{"formula": "Au3RhCa4", "sg": "R-3m, rhombohedral", "xc": "r2SCAN", "lattice constant a [Å]": 5.027, "cell length c [Å]": 24.68, "ρ [g/cm^3]": 7.876, "nearest-neighbor distance averaged over all atoms [Å]": 3.005, "shortest interatomic distance [Å]": 2.981}
{"formula": "GaNi9Sc2", "sg": "P4/mmm, tetragonal", "case": "Fe substitutional on Ni (site 3 of 4), 1 in every 36 substituted", "xc": "r²SCAN+rVV10", "remark": "doubtful: it includes the strain energy of another functional's geometry", "energy of substitution [eV]": 0.68}
{"formula": "ZnCoSrP", "sg": "P4/nmm, tetragonal", "case": "(101)-oriented surface, d_slab = 10.6 Å", "xc": "MACE-MPA-0 (machine-learned potential)", "specific surface energy [J/m2]": 0.70}
{"formula": "Cu6CaO8", "sg": "Fm-3m, cubic", "xc": "PBEsol+U", "average DOS within approximately ±0.4 eV of the Fermi level [states/eV per atom]": 0.445}
{"formula": "CoIrMnSi", "sg": "Imm2, orthorhombic", "xc": "r2SCAN", "average DOS within approximately ±0.4 eV of the Fermi level [states/eV per atom]": 0.229, "spin polarisation near the Fermi level [%]": 93.64, "Voigt–Reuss–Hill shear modulus [GPa]": 94.92, "isotropic Young's modulus in the Voigt–Reuss–Hill (VRH) scheme [GPa]": 251.6, "largest atomic spin magnetic moment [μB]": 3.489, "Hill-averaged Poisson ratio": 0.326}
{"formula": "SnNaF2Br", "sg": "P2_1/m, monoclinic", "xc": "HSE06", "E_f [eV per atom]": -2.10}
{"formula": "VBa2O4", "sg": "P2_1/c, monoclinic", "xc": "r²SCAN+D3(BJ)-ATM", "largest atomic spin magnetic moment [μB]": 0.725}
{"formula": "GeS2", "sg": "Fdd2, orthorhombic", "case": "Mn substitutional on Ge (site 1 of 2), 1 in every 12 substituted", "xc": "LDA", "net spin magnetisation per cell [μB]": 3, "largest atomic spin magnetic moment [μB]": 2.562}
{"formula": "CuZrGeAs", "sg": "P4/nmm, tetragonal", "case": "Ag substitutional on Cu, 1 in every 8 substituted", "xc": "SG4", "average DOS within approximately ±0.4 eV of the Fermi level [states/eV per atom]": 0.200}
{"formula": "Zn2NbMg", "sg": "P4/mmm, tetragonal", "case": "(110)-oriented surface, d_slab = 8.3 Å", "xc": "mBEEF", "remark": "doubtful: it includes the strain energy of another functional's geometry", "specific surface energy [J/m2]": 1.36}
{"formula": "ordered LiTaSe1.5S0.5", "sg": "P3m1, trigonal", "case": "As substitutional on Se (site 3 of 3), 1 in every 12 substituted", "xc": "LDA", "remark": "doubtful: it includes the strain energy of another functional's geometry", "energy of substitution [eV]": 1.18}
{"formula": "InPd4Sc2Y", "sg": "R-3m, rhombohedral", "case": "(10-10)-oriented surface, d_slab = 6.7 Å", "xc": "HSE06", "remark": "doubtful: it includes the strain energy of another functional's geometry", "specific surface energy [J/m2]": 1.33}